First-principles data

B3LYP run on Ruddlesden-Popper distrontium stannate (I4/mmm) finished: magnetic moment = 0.00 Bohr magnetons per atom
r²SCAN run on ZrPtSn (F-43m) finished: magnetic moment = 0.00 Bohr magnetons per atom
r²SCAN+rVV10 run on NaPr2Br6 (P-3) (remark: 4f moments left out) finished: magnetic moment = 0.04 Bohr magnetons per atom
r²SCAN run on SrMg6P2 (P4/mmm) finished: magnetic moment = 0.00 Bohr magnetons per atom
rev-vdW-DF2 run on Bi2Mg2Te5 (P-3m1) finished: magnetic moment = 0.00 Bohr magnetons per atom
r²SCAN+rVV10 run on WB2O6 (Cm) finished: magnetic moment = 0.00 Bohr magnetons per atom
PBEsol run on LaCd (Pmma) finished: magnetic moment = 0.00 Bohr magnetons per atom
r²SCAN run on Sr2Be5P7 (P-4m2) finished: magnetic moment = 0.00 Bohr magnetons per atom
r²SCAN run on trirutile magnesium ditantalate finished: magnetic moment = 0.00 Bohr magnetons per atom
PBEsol run on CaTbBiTe (P4/mmm) (remark: 4f moments left out) finished: magnetic moment = 0.00 Bohr magnetons per atom
r²SCAN run on AgZn2GaSe4 (I-4) finished: magnetic moment = 0.00 Bohr magnetons per atom
r²SCAN run on LiSc2MoSi2 (P2_1/m) finished: magnetic moment = 0.00 Bohr magnetons per atom
r²SCAN+rVV10 run on S2O5 (P-1) finished: magnetic moment = 0.00 Bohr magnetons per atom
HSE06 run on YAuO2 (P6_3/mmc) finished: magnetic moment = 0.00 Bohr magnetons per atom
r²SCAN run on TiSiO4 (Cmmm) finished: magnetic moment = 0.00 Bohr magnetons per atom
r²SCAN+rVV10 run on boron monosulfide (P-3m1) finished: magnetic moment = 0.00 Bohr magnetons per atom
r²SCAN+rVV10 run on BaSi5 (Imma) finished: magnetic moment = 0.00 Bohr magnetons per atom
r²SCAN+D4 run on Nb2TeSeCl2 (P3m1) finished: magnetic moment = 0.00 Bohr magnetons per atom
r²SCAN+rVV10 run on magnesium thioaluminate (I-4) finished: magnetic moment = 0.00 Bohr magnetons per atom
r²SCAN+rVV10 run on K2NiPt2Te4 (Fmmm) finished: magnetic moment = 0.00 Bohr magnetons per atom
r²SCAN+rVV10 run on K2LaClF4 (P4/mmm) finished: magnetic moment = 0.00 Bohr magnetons per atom
HSE06 run on KF3 (I4/mcm) finished: magnetic moment = 0.00 Bohr magnetons per atom
r²SCAN+rVV10 run on Ba2Pd2Tl (Immm) finished: magnetic moment = 0.10 Bohr magnetons per atom
PBE run on HfTaPt6 (Pmm2) finished: magnetic moment = 0.00 Bohr magnetons per atom